ZnCdGe2P2As2 (space group C2) by AM05 (remark: doubtful: it includes the strain energy of another functional's geometry) => E_mix (ref. CdGePAs and ZnGePAs, both C2) 9.065 meV/atom